Simulation summary

Q: What does r²SCAN give for Ba2Au7Ga12 (space group P-3)?
A: The maximum ρλ over the transport axes is 20.7 ×10⁻¹⁶ Ω m².

Q: What does r²SCAN give for rhombohedral PaPuP₂ (space group No. 166)?
A: The maximum ρλ over the transport axes is 30.4 ×10⁻¹⁶ Ω m² and the transport spin polarization P_t is -86 %.

Q: What does r²SCAN give for rhombohedral ThTiPt₄Al₂ (space group No. 166)?
A: The maximum ρλ over the transport axes is 71.9 ×10⁻¹⁶ Ω m².

Task: estimate the r²SCAN result for monoclinic Ni₂Pd₄Pt₃ (space group No. 12).
Answer: maximum ρλ over the transport axes 13.4 ×10⁻¹⁶ Ω m² and transport spin polarization P_t 12 %

Task: estimate the r²SCAN result for La8RuRh2Pt (space group P2/m).
Answer: maximum ρλ over the transport axes 27.6 ×10⁻¹⁶ Ω m²

Q: What does r²SCAN give for V4ZnSnC2 (space group P-6m2)?
A: The maximum ρλ over the transport axes is 121 ×10⁻¹⁶ Ω m².

Task: estimate the r²SCAN result for tetragonal Ir₄PtGa₅ (space group No. 123).
Answer: maximum ρλ over the transport axes 16.5 ×10⁻¹⁶ Ω m²

Task: estimate the r²SCAN result for orthorhombic Sr₂Pd₂Zn (space group No. 71).
Answer: maximum ρλ over the transport axes 21.0 ×10⁻¹⁶ Ω m²

Q: What does r²SCAN give for Mn2Hg5 (space group P4/mbm)?
A: The maximum ρλ over the transport axes is 25.8 ×10⁻¹⁶ Ω m².

Task: estimate the r²SCAN result for orthorhombic Sc₄Ni₃Si (space group No. 25).
Answer: maximum ρλ over the transport axes 47.5 ×10⁻¹⁶ Ω m²

Q: What does r²SCAN give for orthorhombic CrRh₃ (space group No. 59)?
A: The maximum ρλ over the transport axes is 18.3 ×10⁻¹⁶ Ω m².

Q: What does r²SCAN give for orthorhombic Sr₂AuGa₃ (space group No. 25)?
A: The maximum ρλ over the transport axes is 53.4 ×10⁻¹⁶ Ω m².

Q: What does r²SCAN give for V2B3 (space group Cmcm)?
A: The maximum ρλ over the transport axes is 13.3 ×10⁻¹⁶ Ω m².

Task: estimate the r²SCAN result for orthorhombic La₁₂Pd₅Sn (space group No. 71).
Answer: maximum ρλ over the transport axes 30.4 ×10⁻¹⁶ Ω m²

Q: What does r²SCAN give for rhombohedral Ti₂Pd₃Cu₃ (space group No. 155)?
A: The maximum ρλ over the transport axes is 16.6 ×10⁻¹⁶ Ω m².

Q: What does r²SCAN give for tetragonal TaVIr₂ (space group No. 123)?
A: The maximum ρλ over the transport axes is 12.5 ×10⁻¹⁶ Ω m².